Simulation summary

Calculations on GeSb in Fm-3m, no. 225 with PET-OMAD-S (machine-learned potential) yield a volume of 24 Å³/atom.